DFT results

hexagonal URhAl in P-62m was studied in r2SCAN meta-GGA, where its DOS within ~0.2 eV of EF equals 0.971 states/eV per atom, its spin polarisation near the Fermi level equals 45.07 % and its largest local spin magnetic moment μ_spin equals 2.009 μB. When it is measured, the ordered moment is 0.94 μB (ZrNiAl type, for U, polarized neutron diffraction).

Within r2SCAN meta-GGA, cubic SmIr3B in Pm-3m (biaxial ε∥ = -0.75%, (001) plane) is found to have a DOS within ~0.2 eV of EF of 1.651 states/eV per atom, a spin polarisation near the Fermi level of 69.38 %, a largest local spin magnetic moment μ_spin of 5.044 μB, an E_strain of 2.474 meV per atom and a mean in-plane normal stress in the tension-positive convention of -3.593 GPa.

Within DFT-LDA, monoclinic Sc2TaC2 in C2/c (biaxial ε∥ = -3%, (001) plane) is found to have a DOS within ~0.2 eV of EF of 0.413 states/eV per atom.

IrB in Cmcm (+1.5% biaxial strain in the (010) plane) was studied in WC, where its DOS within ~0.2 eV of EF equals 0.116 states/eV per atom.

Within DFT (PBEsol), tetragonal Mn2CoInN in P4/mmm (biaxial ε∥ = -1%, (001) plane) is found to have a DOS within ~0.2 eV of EF of 0.877 states/eV per atom, a spin polarisation near the Fermi level of -19.89 %, a largest local spin magnetic moment μ_spin of 1.548 μB, an E_strain of 3.276 meV per atom and a mean in-plane normal stress in the tension-positive convention of -4.765 GPa.

tetragonal ordered Mn2CoSn0.5Si0.5 in P-4m2 was studied in r2SCAN meta-GGA, where its DOS within ~0.2 eV of EF equals 0.898 states/eV per atom, its spin polarisation near the Fermi level equals -37.30 % and its largest local spin magnetic moment μ_spin equals 3.096 μB.

orthorhombic ScZr2In3 in Cmmm (biaxial ε∥ = -2.4%, (010) plane) was studied in DFT (PBEsol), where its DOS within ~0.2 eV of EF equals 0.779 states/eV per atom, its E_strain equals 12.58 meV per atom and its mean in-plane normal stress in the tension-positive convention equals -4.033 GPa.

Within DFT-LDA, WIrO4 in Cmmm (+1% biaxial strain in the (100) plane, other dimensions held) is found to have a DOS within ~0.2 eV of EF of 0.285 states/eV per atom, an E_strain of 5.197 meV per atom and a mean in-plane normal stress in the tension-positive convention of 7.458 GPa.

Within DFT (PBEsol), Ce2Pt4ZnPb3 in P-4m2 is found to have a DOS within ~0.2 eV of EF of 2.459 states/eV per atom, a spin polarisation near the Fermi level of 66.62 % and a largest local spin magnetic moment μ_spin of 0.572 μB.

tetragonal Mg6LaSc in P4/mmm was studied in M06-SX, where its DOS within ~0.2 eV of EF equals 0.377 states/eV per atom.

Within vdW-DF2, orthorhombic GdCu2 in Imma is found to have a DOS within ~0.2 eV of EF of 0.792 states/eV per atom, a spin polarisation near the Fermi level of -23.16 % and a largest local spin magnetic moment μ_spin of 6.781 μB.

Within r2SCAN meta-GGA, monoclinic CuGe2 in C2/m is found to have a DOS within ~0.2 eV of EF of 0.357 states/eV per atom.

Rb2MoBr6 in Fm-3m was studied in DFT (PBEsol), where its DOS within ~0.2 eV of EF equals 0.574 states/eV per atom, its spin polarisation near the Fermi level equals 100 % and its largest local spin magnetic moment μ_spin equals 1.391 μB.

tetragonal CeRu2As2 in I4/mmm (+2% (001) biaxial strain, out-of-plane dimension fixed) was studied in r2SCAN meta-GGA, where its DOS within ~0.2 eV of EF equals 1.678 states/eV per atom, its spin polarisation near the Fermi level equals 69.48 % and its largest local spin magnetic moment μ_spin equals 0.642 μB.

Within AM05, trigonal Au4Ga3Bi3 in P3m1 (cell parameters taken from Au4Ga3Sb3) is found to have a DOS within ~0.2 eV of EF of 0.356 states/eV per atom.

rhombohedral In5N3As2 in R3m was studied in BEEF-vdW (remark: doubtful), where its DOS within ~0.2 eV of EF equals 0.103 states/eV per atom.

La2PdNiBi2 in P-6m2 (on the lattice of La2PdNiSb2) was studied in HSE06 hybrid DFT, where its DOS within ~0.2 eV of EF equals 0.446 states/eV per atom.

Within HSE12, cubic NbRu2Li in Fm-3m is found to have a DOS within ~0.2 eV of EF of 0.464 states/eV per atom and a mean Fermi speed of 6.385 10⁵ m/s.

Within SCAN, rhombohedral Rh3Tl4 in R-3m is found to have a DOS within ~0.2 eV of EF of 0.673 states/eV per atom.

hexagonal PuZn2 in P6/mmm was studied in HSE06 hybrid DFT, where its DOS within ~0.2 eV of EF equals 0.403 states/eV per atom, its spin polarisation near the Fermi level equals 22.36 % and its largest local spin magnetic moment μ_spin equals 5.133 μB.

orthorhombic tantalum(IV) telluride in Fmm2 was studied in HSE06+D3(BJ), where its DOS within ~0.2 eV of EF equals 0.644 states/eV per atom and its mean Fermi speed equals 3.697 10⁵ m/s.

Within DFT (PBEsol), tetragonal Mn3Ir in I4/mmm is found to have a DOS within ~0.2 eV of EF of 1.387 states/eV per atom, a spin polarisation near the Fermi level of 7.46 % and a largest local spin magnetic moment μ_spin of 0.511 μB. In the lab, Mn3Ir (phase not stated) shows an ordered moment of 2.6 μB (for Mn).

Within HSE06 hybrid DFT, cubic HfAuZn4 in F-43m is found to have a DOS within ~0.2 eV of EF of 0.530 states/eV per atom.

tetragonal Ti4FeCo3 in P4/mmm was studied in DFT (PBEsol), where its DOS within ~0.2 eV of EF equals 0.965 states/eV per atom, its spin polarisation near the Fermi level equals 16.56 % and its largest local spin magnetic moment μ_spin equals 0.825 μB.

Within optB86b-vdW, tetragonal Ta5CoSi2 in P-4m2 (cell parameters taken from V5CoSi2) is found to have a DOS within ~0.2 eV of EF of 0.498 states/eV per atom.

tetragonal Ti3AuIn2 in P4/mmm (biaxial ε∥ = -3%, (001) plane) was studied in r2SCAN meta-GGA, where its DOS within ~0.2 eV of EF equals 0.898 states/eV per atom and its mean in-plane normal stress in the tension-positive convention equals -4.744 GPa.

Within r²SCAN+rVV10, Ga4N2PSb in R3m (on the lattice of Al4N2PSb) is found to have a DOS within ~0.2 eV of EF of 0.167 states/eV per atom.

Within HSE06 hybrid DFT, Hf2FeN in P63/mmc (on the lattice of Hf2GaN) is found to have a DOS within ~0.2 eV of EF of 0.380 states/eV per atom, a spin polarisation near the Fermi level of 38.88 % and a largest local spin magnetic moment μ_spin of 2.700 μB.

trigonal Hf2ZrSe3Te3 in P3m1 (cell parameters taken from Hf2TiSe3Te3) was studied in r²SCAN+D3(BJ), where its DOS within ~0.2 eV of EF equals 0.198 states/eV per atom.

Within r²SCAN-L, rhombohedral RuCo2CuAl4 in R-3m is found to have a DOS within ~0.2 eV of EF of 0.714 states/eV per atom.

Ba3Si2Ge2 in Immm was studied in DFT (PBEsol), where its DOS within ~0.2 eV of EF equals 0.588 states/eV per atom, its Voigt–Reuss–Hill shear modulus equals 22.42 GPa, its VRH-averaged elastic modulus E equals 57.00 GPa, its ν (Hill average) equals 0.271, its longitudinal sound velocity vl (polycrystalline) equals 3.717 km/s and its aggregate shear-wave velocity VS equals 2.083 km/s.

Within r2SCAN meta-GGA, hexagonal Y8Pd in P-62m (biaxial ε∥ = -1.6%, (0001) plane) is found to have a DOS within ~0.2 eV of EF of 1.198 states/eV per atom, an E_strain of 3.411 meV per atom and a mean in-plane normal stress in the tension-positive convention of -1.326 GPa.